First-principles data

r2SCAN+rVV10 gives GeTeZr (space group P4/nmm) a bulk modulus K of 51 GPa.